Simulation summary

[PBEsol] layered hexagonal (held flat) ZnO with In on 8.33% of the cation sites and compensating vacancies on 4.17% of the cation sites, stress-free, one quasi-random Zn42In4O48 cell (remark: not checked against measurements): E − E_wz = 79.5 meV per formula unit
[r2SCAN+rVV10] layered hexagonal phase of AlN containing magnesium at 8.33% and germanium at 8.33% of the cation sites, constrained to stay flat, zero stress, one Al40Mg4Ge4N48 special quasirandom structure (SQS) (remark: not checked against measurements): E − E_wz = 224.3 meV per formula unit
[HSE06 on r2SCAN+rVV10 geometries] zinc blende GaN with Ca on 25% of the cation sites and Ge on 25% of the cation sites, stress-free, one quasi-random Ga24Ca12Ge12N48 cell (remark: not checked against measurements): E − E_wz = 75.0 meV per formula unit
[r2SCAN] Li/Ta co-doped zinc-blende AlN (8.33% Li and 8.33% Ta, as fractions of cation sites), zero stress, one Al40Li4Ta4N48 special quasirandom structure (SQS) (remark: not checked against measurements): E − E_wz = 12.2 meV per formula unit
[r2SCAN] halite-type ZnO with cobalt replacing 8.33% of the host cations, zero stress, one Zn44Co4O48 special quasirandom structure (SQS) (remark: the same calculation in r2SCAN+rVV10 missed its lab check; a structure has almost no gap, so the k-mesh may be too coarse): E − E_wz = 192.3 meV per formula unit
[r2SCAN+rVV10] layered hexagonal polymorph of AlN (kept unbuckled) containing 2.08% hafnium in its cation sublattice and 2.08% carbon in its anion sublattice, zero stress, one Al47HfCN47 special quasirandom structure (SQS) (remark: not checked against measurements): E − E_wz = 208.5 meV per formula unit
[HSE06 on r2SCAN+rVV10 geometries] rock salt ZnS with Cd on 41.7% of the cation sites, stress-free, one quasi-random Zn28Cd20S48 cell (remark: the same calculation in r2SCAN+rVV10 missed its lab check): E − E_wz = 439.0 meV per formula unit
[LDA] rock salt AlN with Y on 16.7% of the cation sites, stress-free, one quasi-random Al40Y8N48 cell (remark: the same calculation in r2SCAN+rVV10 missed its lab check): E − E_wz = 309.1 meV per formula unit